{"formula": "ferroelectric orthorhombic (Pca2_1) HfO2(111) sandwiched between short-circuited Rh(111) electrodes", "case": "6 cation planes thick, fcc Rh strained to fit the film, abrupt single-domain model, polarization counted from cubic fluorite, planes counted from the interface that the polarization points away from", "xc": "r²SCAN+rVV10", "remark": "not checked against measurements", "local cation–anion polar displacement normal to the interface at cation plane 1 [Å]": 0.14, "local cation–anion polar displacement normal to the interface at cation plane 2 [Å]": 0.18, "local cation–anion polar displacement normal to the interface at cation plane 3 [Å]": 0.17, "local cation–anion polar displacement normal to the interface at cation plane 4 [Å]": 0.17, "local cation–anion polar displacement normal to the interface at cation plane 5 [Å]": 0.17, "local cation–anion polar displacement normal to the interface at cation plane 6 [Å]": 0.23}
{"formula": "gaseous RuCpEt(CO)", "case": "name: carbonyl(cyclopentadienyl)(ethyl)ruthenium", "xc": "binary-encounter-Bethe (BEB) theory on Hartree-Fock orbitals with an ωB97M-V threshold", "remark": "not checked against measurements; Hartree-Fock's electronic state may differ from DFT's", "total electron-impact ionization cross section at 8 eV [Å²]": 0.107, "total electron-impact ionization cross section at 10 eV [Å²]": 0.689, "total electron-impact ionization cross section at 12 eV [Å²]": 1.91, "total electron-impact ionization cross section at 15 eV [Å²]": 3.99, "total electron-impact ionization cross section at 20 eV [Å²]": 8.63, "total electron-impact ionization cross section at 30 eV [Å²]": 16.0}
{"formula": "molybdenum (321) surface with adsorbed HCOO", "case": "supercell area of 1.11 nm²", "xc": "RPBE//rev-vdW-DF2", "remark": "a forced packing, past saturation", "adsorbate formation energy, averaged over all adsorbates at 12.6/nm², with respect to H2O(g), CH4(g) and H2(g) [eV]": 2.28}
{"formula": "solid In2(C7H17N2O)2(Me)4 (C7H17N2O has SMILES CN(C)CC([O-])CN(C)C)", "case": "molecular crystal, space group P-1, 1 formula unit per primitive cell, an ordered model of a disordered crystal", "xc": "rev-vdW-DF2", "remark": "this method missed its lab check on differences between like compounds; melting and decomposition are ignored; this method overstates metal-organics' vapor pressures, on average over tenfold; a very soft mode may overstate the entropy and pressure; this functional's sublimation energies depend on the pseudopotentials", "log₁₀[p_vap(25 °C)/Pa]": -6.9, "log₁₀[p_vap(150 °C)/Pa]": 0.3, "log₁₀[p_vap(200 °C)/Pa]": 2.1, "log₁₀[p_vap(250 °C)/Pa]": 3.5, "sublimation temperature at 1 Torr vapor pressure [K]": 475}
{"formula": "gaseous Ga(CF3)3", "case": "name: tris(trifluoromethyl)gallium", "xc": "ωB97M-V//ωB97X-D3(BJ)", "remark": "not checked against measurements", "adiabatic IP [eV]": 10.41, "E(neutral) − E(anion) with both at the neutral equilibrium geometry [eV]": 1.39, "adiabatic electron affinity Eea [eV]": 2.29, "VDE of the anion [eV]": 3.41}
{"formula": "Pd2Si (palladium silicide)", "sg": "P-62m", "case": "chemical (antisite) disorder, degree of long-range order η = 0.76, 1 for perfect order, 0 for a random alloy", "xc": "LDA on PBEsol geometries", "remark": "the lattice partly rebuilt itself on relaxing; a cell changed shape, which a film might not allow; not fully relaxed", "N(EF) [states/(eV atom)]": 0.28, "energy per atom relative to the perfect crystal [eV per atom]": 0.152}
{"formula": "substitutional Ni at the Si site 1.4 Å below the Si-terminated (011) surface of MnP-type RhSi", "case": "crystal axes b, a, c in order of increasing length", "xc": "rev-vdW-DF2", "remark": "this method missed its lab check on pure metals", "energy of substituting an atom from ferromagnetic solid nickel for silicon, with the removed atom going to solid silicon [eV]": 2.49, "segregation energy ΔE_seg referenced to a like site 4.2 Å beneath the surface (negative values favour this site) [eV]": -0.18}
{"formula": "amorphous InGaZnO_x (In/Ga/Zn molar ratio 2/1/2)", "case": "Ga atom (bonded to 4 O; 2.29 Å from the defect) at interstitial H (charge +1; as a hydroxyl; nearest metals Ga at 2.3 Å, Ga at 2.5 Å, Zn at 2.7 Å, Ga at 3.3 Å and In at 3.3 Å)", "xc": "HSE06 on r²SCAN geometries", "remark": "such values missed their lab check; a learned potential made the glass; includes a lasting rearrangement of the glass", "⁷¹Ga quadrupole coupling constant (C_Q) [MHz]": 21.2}
{"formula": "monoclinic P21/c HfO2 with 18.8% cation-site Nd doping and 4.69% of O sites vacant for charge compensation", "case": "zero external stress, random alloy modelled by one Hf26Nd6O61 SQS", "xc": "r2SCAN", "remark": "not checked against measurements", "minimum pseudocubic lattice parameter [Å]": 5.209, "bpc (apc ≤ bpc ≤ cpc) [Å]": 5.251, "longest pseudocubic lattice parameter [Å]": 5.348}
{"formula": "gaseous ZnMe2(OMe2)⁺", "case": "doublet, cation of: (dimethyl ether)dimethylzinc", "xc": "ωB97X-D3(BJ)", "maximum Hirshfeld α − β electron population of any one Me ligand": 0.62, "Hirshfeld spin population on the dimethyl ether ligand": 0.01}
{"formula": "the gas-phase reaction AsH2Me → AsH + CH4", "xc": "transition-state theory on CCSD(T)//PBE0-D3(BJ)", "remark": "not checked against measurements; the products need a change of spin", "common logarithm of the unimolecular rate coefficient in the high-pressure limit (s⁻¹), 200 °C": -9.5, "common logarithm of the unimolecular rate coefficient in the high-pressure limit (s⁻¹), 300 °C": -5.4, "common logarithm of the unimolecular rate coefficient in the high-pressure limit (s⁻¹), 400 °C": -2.6}
{"formula": "InHg", "sg": "R-3m", "case": "DFT-r2SCAN optimised crystal structure", "xc": "PBEsol + Boltzmann transport with a constant mean free path", "remark": "not checked against measurements", "three-axis-averaged transverse orbital Δρ/ρ(0) at Bℓ = 100 T nm (ℓ the mean free path) [%]": 1.1, "three-axis-averaged transverse orbital Δρ/ρ(0) at Bℓ = 1000 T nm (ℓ the mean free path) [%]": 28, "longitudinal orbital MR (three-axis average, field × mean free path = 100 T nm) [%]": 0.62, "longitudinal orbital MR (three-axis average, field × mean free path = 1000 T nm) [%]": 20}
{"formula": "amorphous InGaZnO4", "case": "Zn atom (neighbours O at 1.84, 1.87 and 1.96 Å; nearest metal Ga at 3.05 Å; 2.42 Å from the defect) at an O vacancy (charge +2; the missing O was bonded to 2 In and 1 Zn; nearest metals In at 1.9 Å, In at 2.3 Å, Zn at 2.4 Å, Ga at 3.4 Å and Ga at 3.5 Å)", "xc": "LAK ΔSCF on r²SCAN geometries", "remark": "not checked against measurements; a learned potential made the glass; includes a lasting rearrangement of the glass; without the cell's charged background, about 0.2 eV higher per unit of positive charge", "Zn 2p chemical shift in binding energy, referenced to the average of all Zn sites in the defect-free film [eV]": 0.80}
{"formula": "Cu2O(100) with 5.6 bridging OH per 100 Å² (model for the native oxide on copper)", "case": "reaction Hf(NMe2)4 → Hf(NMe2)3* + NMe2* (Hf(NMe2)4 = tetrakis(dimethylamido)hafnium) at a full inhibitor layer of bis(dimethylamino)dimethylsilane (bound by SiMe2(NMe2)2 + H* → SiC4H12N* + C2H7N; 1.4 per nm²), less one molecule per cell,, surface cell area 1.43 nm²", "xc": "optB88-vdW//r²SCAN+rVV10", "remark": "not checked against measurements; from a constrained structure, not a true saddle", "transition-state energy referenced to the reactants at infinite separation [eV]": -0.99, "activation barrier relative to the adsorbed state [eV]": 0.61}
{"formula": "180° domain wall on (010) in polar orthorhombic (Pca21) Zr0.929Ti0.071O2", "case": "tetragonal component switched, polar layers matched across the boundary, locally orthorhombic Pbca, one sample of random alloy disorder on 168 sites", "xc": "r²SCAN+rVV10", "lattice parameter a of a single domain [Å]": 5.263, "lattice constant b (of a single domain) [Å]": 5.037, "c_single-domain [Å]": 5.066}
{"formula": "ferroelectric LiTaO3", "sg": "R3c", "case": "Hf on Ta's site, in the growth that favours it most, with chemical potentials relative to the elements of -9.21 eV for Hf and -8.51 eV for Ta", "xc": "r²SCAN with HSE06 band edges", "remark": "not checked against measurements", "E_f(q = +3, EF = E_VBM) [eV]": -0.68, "E_f(q = +2, EF = E_VBM) [eV]": 0.31, "E_f(q = +1, EF = E_VBM) [eV]": 1.42, "E_f(q = -1, EF = E_VBM) [eV]": 3.06, "E_form (EF at midgap) [eV]": 0.35}
{"formula": "gas-phase silylation Rh(cod)Cp + SiH4 → Rh(SiH3)(cod) + CpH", "case": "cod: 1,5-cyclooctadiene", "xc": "ωB97X-D3(BJ)", "ΔS_rxn at 298 K and 1 bar [J/(mol K)]": 50.4, "vibrational zero-point term in ΔrH [kJ mol⁻¹]": 2.5}
{"formula": "HNEtMe adsorbed on bare Ge(100), with buckled dimers (p(2×2))", "case": "coverage 0.78 × 10¹⁴ cm⁻², molecular state", "xc": "r²SCAN+rVV10", "q_ads (Bader, net) [e]": 0.12, "adsorbate-induced shift of the vacuum level [eV]": -0.89}
{"formula": "amorphous gallium zinc oxide (Ga:Zn = 5:1 in atomic ratio) with interstitial hydrogen", "case": "S5 (174-atom structural model)", "xc": "r²SCAN + transition-state theory", "remark": "a learned potential made the glass; the activation energy is too high, to judge by measurements", "lg(D / cm² s⁻¹) at 100 °C, Fermi level at EC, with trapping at charge -1": -17.4, "lg(D / cm² s⁻¹) at 200 °C, Fermi level at EC, with trapping at charge -1": -14.2, "lg(D / cm² s⁻¹) at 300 °C, Fermi level at EC, with trapping at charge -1": -12.1, "lg(D / cm² s⁻¹) at 400 °C, Fermi level at EC, with trapping at charge -1": -10.6}
{"formula": "Si(100) 2×1 with both atoms of every dimer bearing one H", "case": "etch step (*Si)2(*SiH)SiH + Br2(g) → (*Si)(*SiH)SiHBr + *SiBr (Br2 breaking the Si-Si back bond), 1.18 nm² supercell", "xc": "r²SCAN+rVV10", "length of the new Si-Br bond in the product (shorter of two) [Å]": 2.25, "length of the new Si-Br bond in the product (longer of two) [Å]": 2.29}
{"formula": "gaseous TaO(NH2)3", "case": "name: triamidooxotantalum", "xc": "CCSD(T)//ωB97X-D3(BJ)", "remark": "not checked against measurements; the ion is at best metastable", "VDE of the anion [eV]": 0.74}
{"formula": "OH-terminated amorphous Ta2O5 (4.7 OH nm⁻²)", "case": "bis(ethylcyclopentadienyl)ruthenium adsorbed on a full inhibitor layer of butylphosphonic acid (bound by BuPO3H2 + OH* → PC4H10O3* + H2O; 4.7 per nm²), less one molecule per cell,, surface cell area 1.27 nm²", "xc": "transition-state theory on rev-vdW-DF2//r²SCAN+rVV10", "remark": "not checked against measurements; one patch of a glass that a learned potential made; the reference layer relaxed to a lower form; the slab has a lower form; with estimated vibrations", "Ea(molecular desorption, 250 °C) in the Arrhenius rate law [eV]": 0.57, "log10 of the first-order rate constant for molecular desorption in s⁻¹ at 150 °C": 11.4, "log10 of the first-order rate constant for molecular desorption in s⁻¹ at 250 °C": 12.7}
{"formula": "gas-phase reaction Se(OtBu)2 → Se(OtBu) + OtBu", "xc": "CCSD(T)//PBE0-D3(BJ)", "remark": "not checked against measurements", "DH_298 (bond dissociation enthalpy) [kJ mol⁻¹]": 252.0}
{"formula": "BHBr2(ads) on W(110)", "xc": "rev-vdW-DF2", "remark": "some starts fell apart, so it may be short-lived", "adsorption zero-point energy difference, adsorbed minus free state [eV]": 0, "total net Bader charge summed over the adsorbate atoms [e]": -0.80, "adsorbate-induced work function change, one adsorbate per 1.14 nm² [eV]": -0.31, "highest harmonic vibrational frequency of the adsorbate [1/cm]": 1904}